First-principles data

Q: What does CCSD(T)//PBE0-D3(BJ) give for the gas-phase reaction Hf(NEtMe)(OMe)3 → Hf(NEtMe)(OMe)2 + OMe (remark: not checked against measurements)?
A: The bond dissociation enthalpy at 298 K is 496.7 kJ/mol.

Task: estimate the CCSD(T)//PBE0-D3(BJ) result for the gas-phase reaction B(NH2)3 → B(NH2)2 + NH2 (remark: not checked against measurements).
Answer: bond dissociation enthalpy at 298 K 516.0 kJ/mol

Task: estimate the r²SCAN-D4//PBE0-D3(BJ) result for the gas-phase reaction ReCp(CO)2(NMe3) → ReCp(CO)2 + NMe3 (remark: not checked against measurements).
Answer: bond dissociation enthalpy at 298 K 173.0 kJ/mol

Q: What does r²SCAN-D4//PBE0-D3(BJ) give for the gas-phase reaction ZrPh4 → ZrPh3 + Ph (remark: not checked against measurements)?
A: The bond dissociation enthalpy at 298 K is 324.5 kJ/mol.

Task: estimate the PBE0-D3(BJ) result for the gas-phase reaction Ir(Me-amd)(C2H4)2 → Ir(Me-amd)(C2H4) + C2H4 (Me-amd: N,N'-dimethylacetamidinato) (remark: not checked against measurements).
Answer: bond dissociation enthalpy at 298 K 213.4 kJ/mol and ΔrS(298 K, 1 bar) 174 J/(mol K)

Q: What does CCSD(T)//PBE0-D3(BJ) give for the gas-phase reaction HfF2Cl2 → HfFCl2 + F (remark: not checked against measurements)?
A: The bond dissociation enthalpy at 298 K is 668.7 kJ/mol.

Q: What does PBE0-D3(BJ) give for the gas-phase reaction AgCl(py) → AgCl + pyridine (py: pyridine) (remark: not checked against measurements)?
A: The bond dissociation enthalpy at 298 K is 131.2 kJ/mol and the ΔrS(298 K, 1 bar) is 148 J/(mol K).

Task: estimate the CCSD(T)//PBE0-D3(BJ) result for the gas-phase reaction Ti(OH)(OMe)3 → Ti(OMe)3 + OH (remark: not checked against measurements).
Answer: bond dissociation enthalpy at 298 K 439.6 kJ/mol

Task: estimate the PBE0-D3(BJ) result for the gas-phase reaction Mn(dmp)2 → Mn(dmp) + dmp (dmp: 3-dimethylaminopropyl) (remark: not checked against measurements).
Answer: bond dissociation enthalpy at 298 K 297.6 kJ/mol and ΔrS(298 K, 1 bar) 223 J/(mol K)

Task: estimate the ωB97M(2)//PBE0-D3(BJ) result for the gas-phase reaction InF2Cl → InF2 + Cl (remark: not checked against measurements).
Answer: bond dissociation enthalpy at 298 K 351.1 kJ/mol

Q: What does ωB97M-V//PBE0-D3(BJ) give for the gas-phase reaction GeMe3(acac) → GeMe2(acac) + Me (acac: acetylacetonato)?
A: The bond dissociation enthalpy at 298 K is 247.4 kJ/mol, the reaction free energy at 298 K and 1 bar is 206 kJ/mol, the reaction free energy at 500 K and 1 bar is 175 kJ/mol and the reaction free energy at 700 K and 1 bar is 145 kJ/mol.

Task: estimate the r²SCAN-D4//PBE0-D3(BJ) result for the gas-phase reaction NHF2 → NF2 + H (remark: not checked against measurements).
Answer: bond dissociation enthalpy at 298 K 283.8 kJ/mol

Task: estimate the ωB97M(2)//PBE0-D3(BJ) result for the gas-phase reaction BiMe2Ph → BiMe2 + Ph (remark: not checked against measurements).
Answer: bond dissociation enthalpy at 298 K 264.8 kJ/mol

Task: estimate the PBE0-D3(BJ) result for the gas-phase reaction MoO2(OMe)2 → MoO2(OMe) + OMe (remark: not checked against measurements).
Answer: bond dissociation enthalpy at 298 K 389.4 kJ/mol and ΔrS(298 K, 1 bar) 180 J/(mol K)

Q: What does r²SCAN-D4//PBE0-D3(BJ) give for the gas-phase reaction Si(nPr)(NMe2)3 → Si(NMe2)3 + nPr?
A: The bond dissociation enthalpy at 298 K is 333.1 kJ/mol.

Q: What does ωB97M-V//PBE0-D3(BJ) give for the gas-phase reaction TaEtCl4 → TaCl4 + Et?
A: The bond dissociation enthalpy at 298 K is 206.1 kJ/mol, the reaction free energy at 298 K and 1 bar is 149 kJ/mol, the reaction free energy at 500 K and 1 bar is 111 kJ/mol and the reaction free energy at 700 K and 1 bar is 73 kJ/mol.